Simulation summary

At the hybrid DFT (HSE06) level, brownmillerite Sr₂In₂O₅ shows a calculated band gap of 2.31 eV.
At the DFT (r2SCAN) level, a (061) slab of Fe₅Pd (Cmmm) shows a work function of 4.09 eV.
Experiment gives Mn5Ge3 (P63/mcm) a saturation moment per atom of 1.56 μB (hexagonal Mn5Si3 (D8_8) type, earlier measurement). According to r2SCAN+rVV10, Mn5Ge3 (P63/mcm) has a magnetic moment of 1.89 μB/atom.
According to HSE06+D3, ZnGaPS (R3m) has an electronic permittivity of 6.83, a lowest optical vibration at Γ of 76 cm⁻¹ and a highest vibration at Γ, with the longitudinal shift of 422 cm⁻¹.
At the DFT (r2SCAN) level, the (0001) surface of TmTaB4 (P6/mmm) shows a work function of 3.46 eV.
At the DFT (r2SCAN) level, TlCu₄Se₃ (P4/mmm) shows a calculated band gap of 0.00 eV.
According to r2SCAN+U, Zn₂W₃O₈ (P6₃mc) has a volume of 11.1 Å³/atom.
At the DFT (r2SCAN) level, the (0001) surface of Rh6Sn3B2Bi2 (P-62m) shows a surface energy of 0.18 J/m2.